{"formula": "AlSb (aluminium antimonide)", "case": "neutral V_Sb, supercell of 32 atoms", "xc": "PBEsol", "average outward displacement of the defect's nearest neighbors [Å]": -0.367, "greatest distance moved by any host atom [Å]": 0.367}